DFT results

crystal  system  method  remark  result
clean Ru(0001) surface  dicobalt hexacarbonyl tert-butylacetylene adsorbed on a full inhibitor layer of butanethiol (bound by BuSH → C4H9S* + ½ H2; 5.7 per nm²), slab cell with a surface area of 1.57 nm²  r2SCAN+rVV10  -  minimum molecule–inhibitor H–H distance 2.21 Å; height of the precursor's Co relative to the undisturbed layer's topmost non-H atom 3.4 Å; sum of the Bader net atomic charges over the adsorbed molecule -0.15 e
clean Cu(111) surface  bis(acetylacetonato)dicarbonylruthenium adsorbed on a full inhibitor layer of aniline (bound by aniline → C6H6N* + ½ H2; 5.4 per nm²), slab cell with a surface area of 1.48 nm²  r2SCAN+rVV10  -  minimum molecule–inhibitor H–H distance 2.20 Å; height of the precursor's Ru relative to the undisturbed layer's topmost non-H atom 4.4 Å; sum of the Bader net atomic charges over the adsorbed molecule -0.01 e
a-SiO₂ with a surface OH coverage of 4.1 per nm²  dicarbonyl(methylcyclopentadienyl)(nitrosyl)molybdenum adsorbed on a full inhibitor layer of (dimethylamino)trimethylsilane (bound by SiMe3(NMe2) + H* → SiC3H9* + C2H7N; 2.8 per nm²), slab cell with a surface area of 1.45 nm²  r2SCAN+rVV10  one patch of a glass that a learned potential made; the slab has a lower form  minimum molecule–inhibitor H–H distance 2.17 Å; height of the precursor's Mo relative to the undisturbed layer's topmost non-H atom 2.1 Å; sum of the Bader net atomic charges over the adsorbed molecule -0.01 e
bare W(110)  tris(tert-butoxy)(hydroxy)silane adsorbed on a full inhibitor layer of (dimethylamino)trimethylsilane (bound by SiMe3(NMe2) → SiC5H14N* + ½ H2; 2.0 per nm²), 1.48 nm² cell  r2SCAN+rVV10  -  minimum molecule–inhibitor H–H distance 2.04 Å; height of the precursor's Si relative to the undisturbed layer's topmost non-H atom 1.8 Å; sum of the Bader net atomic charges over the adsorbed molecule -0.01 e